crystal  case  functional  remark  C_Q (e²qQ/h) of ¹⁷O [MHz]
amorphous gallium-zinc oxide (2:1 Ga:Zn)  O atom (bonded to 2 Ga and 2 Zn; to 2 Ga and 1 Zn without the defect; 2.57 Å from the defect) at an O vacancy (charge +2; the missing O was bonded to 2 Ga and 1 Zn; nearest metals Ga at 2.0 Å, Ga at 2.3 Å, Zn at 2.5 Å, Ga at 3.1 Å and Ga at 3.4 Å)  HSE06 on r2SCAN geometries  such values missed their lab check; a learned potential made the glass; includes a lasting rearrangement of the glass; the sign means little, as η is near 1  2.94